{"compound": "Ba₃NbAs₃O", "space_group": "#62", "method": "strained cells' stresses (r2SCAN+rVV10)", "P-wave modulus (AMSET input) [GPa]": 64}
{"compound": "claudetite II (As2O3)", "space_group": "P21/c", "method": "DD-r2SCANH with spin-orbit coupling", "DD-r2SCANH minimum direct gap minus fundamental gap [eV]": 0.29}
{"compound": "DyPt₂Si₂ (101)", "space_group": "#129", "method": "DFT (r2SCAN)", "electron work function [eV]": 3.45}
{"compound": "Nb₃GaC", "space_group": "#63", "method": "anisotropic Eliashberg theory in r2SCAN", "anisotropic Migdal–Eliashberg critical temperature Tc calculated with r²SCAN [K]": 2.1}
{"compound": "CuCrO₄", "space_group": "#63", "method": "r2SCAN+U, with HSE06's ε∞", "highest zone-centre vibrational frequency including the LO shift [cm^-1]": 1055, "static birefringence": 0.591}
{"compound": "SmAgO₂", "space_group": "#166", "method": "hybrid DFT (HSE06)", "lattice thermal conductivity κa at 300 K (Boltzmann transport, HSE06 hybrid functional) [W/(m·K)]": 13.81, "BTE-calculated LTC along the b axis at 300 K using HSE06 [W/(m·K)]": 13.81, "lattice part of the thermal conductivity parallel to c at 300 K (Boltzmann transport theory, HSE06 hybrid DFT) [W/(m·K)]": 19.79, "phonon mean-free-path at a normalised accumulated thermal conductivity of 0.5 at 300 K (Peierls–Boltzmann equation, HSE06) [nm]": 113.9, "direction-averaged LTC in the isotopically pure limit at 300 K (phonon BTE at the HSE06 level) [W/(m·K)]": 16.40, "four-phonon scattering fraction for heat-carrying phonons at 300 K (BTE, HSE06) [%]": 17.6}
{"compound": "CaCdO₂", "space_group": "#123", "method": "r2SCAN0", "static dielectric constant κ": 14.8}
{"compound": "Al₈SbAs₇", "space_group": "#216", "method": "r2SCAN+rVV10", "total magnetic moment per atom [μ_B/atom]": 0.00}
{"compound": "Si2ON2", "space_group": "Cmc21", "system": "(100) surface", "method": "DFT (r2SCAN)", "surface energy γ [J/m2]": 2.72}
{"compound": "Re3Fe", "space_group": "P63/mmc", "method": "DFT (r2SCAN)", "highest magnetic moment on any atom [μB]": 2.27, "μ_0M_s [T]": 0.36, "abs(P(EF)) [%]": 59, "FM stabilisation energy against the most favourable competing order [meV per magnetic atom]": 54}
{"compound": "Pd5Se8", "space_group": "F-43m", "method": "DFT (r2SCAN)", "G [GPa]": 14, "Young's modulus [GPa]": 38}
{"compound": "Np₂Ni₃Si₅", "space_group": "#72", "method": "DFT (r2SCAN)", "imaginary part of the interband dielectric function averaged over 800–2500 nm": 35.9, "spectrally averaged (700–1350 nm) volume-normalised absorption of a small nanosphere in water [μm² per μm³]": 5.4, "spectrally averaged (400–700 nm) volume-normalised absorption of a small nanosphere in water [μm² per μm³]": 13.0}